Calculated properties

| Formula | Space group | System | Functional | Remark | Result |
|---|---|---|---|---|---|
| Al$_{2}$Cu$_{3}$Ca | #65 | (110) slab | RPBE | on the CaAl side of (110), next to Al and Ca | RPBE energy barrier for dissociative chemisorption of N$_{2}$(g) 0.56 eV; RPBE activation energy for N$_{2}$* dissociation 0.69 eV; N$_{2}$ dissociation TS energy (RPBE) 0.56 eV |
| GaCoLu | #62 | (101) slab | RPBE | on (101), next to Co and Lu | RPBE energy barrier for dissociative chemisorption of N$_{2}$(g) 0.16 eV; RPBE activation energy for N$_{2}$* dissociation 1.18 eV; N$_{2}$ dissociation TS energy (RPBE) 0.16 eV; RPBE dissociative adsorption energy of N$_{2}$ (adjacent fragments) -0.94 eV |
| Rh$_{2}$Er$_{3}$Ge$_{3}$ | #63 | (010) slab | RPBE | on (010), nearest to Ge | RPBE energy barrier for dissociative chemisorption of N$_{2}$(g) 0.99 eV; RPBE activation energy for N$_{2}$* dissociation 1.29 eV; N$_{2}$ dissociation TS energy (RPBE) 0.99 eV; RPBE dissociative adsorption energy of N$_{2}$ (adjacent fragments) -0.49 eV |
| Nb$_{14}$CrO$_{15}$ | #47 | (001) slab | RPBE | on the CrNbO side of (001), next to Cr and Nb | RPBE energy barrier for dissociative chemisorption of N$_{2}$(g) 0.29 eV; RPBE activation energy for N$_{2}$* dissociation 1.25 eV; N$_{2}$ dissociation TS energy (RPBE) 0.29 eV; RPBE dissociative adsorption energy of N$_{2}$ (adjacent fragments) -2.92 eV |